According to r2SCAN+U+rVV10, TiVO₄(OH) in #9 has a shear elastic modulus of 24 GPa and a Young's modulus of 62 GPa. According to r2SCAN, PdBi₂ in #58 has a shear elastic modulus of 22 GPa and a Young's modulus of 59 GPa.